rutile SnO2 (P42/mnm)
functional: PET-MAD corrected by r²SCAN, by classical dynamics
remark: an upper limit
log10 of O's tracer diffusion coefficient (or its upper limit) at 1200 K with 2% of its sites empty, in dynamics under a potential corrected by DFT: -8.22 cm²/s
log ionic conductivity of O (or its upper limit) at 1200 K with 2% of its sites empty: -2.56 log₁₀ of S/cm

rhombohedral SrUO$_4$, element: O, temperature: 1200, vacancies: 2
functional: PET-OMat corrected by r²SCAN, by classical dynamics
log10 of O's tracer diffusion coefficient (or its upper limit) at 1200 K with 2% of its sites empty, in dynamics under a potential corrected by DFT: -5.68 cm²/s
log ionic conductivity of O (or its upper limit) at 1200 K with 2% of its sites empty: 0.31 log₁₀ of S/cm